rVV10 predicts that the V_Hf^{×} defect in Hf2Zr2NbS10 (P-3m1) (45-atom cell, from the pure elements) (remark: doubtful: the cells may differ in a second way, such as a distortion that only some of them made, so their differences needn't come from the stated change) has a formation energy of 7.10 eV.

optB88-vdW predicts that the Zn_Hf^{×} defect in MgZnHfO4 (Imma) (28-atom cell, from the pure elements) (remark: doubtful: it includes the strain energy of another functional's geometry) has a formation energy of 9.41 eV.

TPSS gives the V_Ta^{×} defect (site 1 of 2) in TaSi2C3 (Cm) (36-atom cell, from the pure elements) (remark: doubtful: it includes the strain energy of another functional's geometry) a formation energy of 1.85 eV.

HSE06 hybrid DFT gives a neutral Au vacancy in LaAuGa5 (P4/mmm) (28-atom cell, from the pure elements) (remark: doubtful: it includes the strain energy of another functional's geometry) a formation energy of 1.37 eV.